Calculated properties

Calculations on Amm2 BaTiO3(100) covered by Fm-3m MgSe(100) with r2SCAN+rVV10 with HSE06 band edges yield a valence band lineup (film measured from the substrate) of 1.65 eV and a conduction band lineup (film measured from the substrate) of 0.67 eV.